Simulation summary

compound, space group, system, theory, remark, result
AlGaSTeSe, P1, -, rSCAN, -, mean electron effective mass 0.32 m_e
Ni2Ba3O6, I4/mmm, -2.4% isotropic strain within the (100) plane, HSE06, -, calculated band gap 0.00 eV
Rb6H4ClF, C2/m, -, r²SCAN, -, formation energy -1.00 eV/atom
C6H4N2O4, P21/c, at a pressure of 3 GPa, SCAN+rVV10, -, calculated band gap 2.35 eV
Ge3H12AlN, R3m, -, rVV10, doubtful, mean electron effective mass 0.72 m_e
Mg2SnCdSe4, C2/m, -0.75% biaxial strain in the (010) plane, PET-MAD-S 1.6 (machine-learned potential), -, volume 22.6 Å³/atom
CoTaS2, P21/c, at a pressure of 6 GPa, HSE06+D3(BJ), -, largest spin moment on one atom 1.295 μB
OsGaO4, P21/c, +0.5% biaxial strain in the (100) plane, v2-sregTM, -, density of states within about 0.4 eV of the Fermi level 0.548 states/eV per atom
MnFeGe, Pmmn, -, GGA-PBEsol, -, lattice constant a 3.127 Å; lattice constant b 3.756 Å; lattice constant c 6.443 Å; density 8.047 g/cm³; mean distance to the nearest neighbour 2.409 Å; shortest distance from Fe to its first shell of neighbours 2.408 Å
CrCoCu2O4, P-3m1, parallel spins, GGA-PBEsol, -, largest spin moment on one atom 2.773 μB
PdNiZr4P2, Pm, -, r²SCAN, -, density of states within about 0.2 eV of the Fermi level 0.615 states/eV per atom
KSbCl4, C2/m, -, r2SCAN+D3(BJ), -, density 2.851 g/cm³; mean distance to the nearest neighbour 2.728 Å; lattice constant a 11.19 Å; lattice constant b 4.135 Å; lattice constant c 7.941 Å; β of the conventional cell 106.4 °
La2GeCl2, R-3m, -, HSE06+D3, -, calculated smallest direct gap 0.944 eV; hole mass (harmonic mean over directions) 0.734 m_e
MoHf11, Immm, -, SOGGA11, -, density of states within about 0.4 eV of the Fermi level 1.162 states/eV per atom
AlGa6Mg, P4/mmm, at a pressure of 2.5 GPa, HSE06, -, calculated band gap 0.00 eV
Sn2VSe6, C2/m, uniaxial [010] strain of +1%, r2SCAN+D3(BJ), -, "density of states within about 0.2 eV of the Fermi level 0.316 states/eV per atom; spin polarisation near the Fermi level 72.33 %; largest spin moment on one atom 1.448 μB; energy relative to the unstrained cell 0.560 meV/atom; uniaxial stress, positive in tension 0.835 GPa"
RhFeMnGe, F-43m, -, r²SCAN, -, formation energy -0.23 eV/atom
Al2Mg6Sr, P4/mmm, -, PET-OMAD-S (machine-learned potential), -, volume 23.9 Å³/atom
HgGeTeO6, P312, -, GGA-PBEsol, -, lowest optical phonon at the zone centre (negative if imaginary) 91.90 cm⁻¹
GaSeS, P1, -, r²SCAN, -, shear modulus (Hill average) 15.81 GPa; Young's modulus (Hill average) 39.03 GPa; Poisson's ratio (Hill average) 0.234; longitudinal speed of sound in a polycrystal 3.331 km/s; transverse speed of sound in a polycrystal 1.963 km/s
Pt9Pd3Sc2Mg2, Cm, "ordering with Cm symmetry, 33% of pairs unlike", r2SCAN+SOC, doubtful: it includes the strain energy of another functional's geometry, formation energy -0.80 eV/atom
InScK2O4, P-6m2, "ε_biax = +2% in the (0001) plane, all other strains zero", GGA-PBEsol, doubtful, hole mass (harmonic mean over directions) 1.250 m_e
Ir5Sc4Y, P4/mmm, +2.4% isotropic strain within the (001) plane, vdW-DF-cx, -, calculated band gap 0.00 eV
Cu2La2Ba2Se3S3, Pm, +4.5% isotropic strain within the (001) plane, GGA-PBEsol, -, mean electron effective mass 0.68 m_e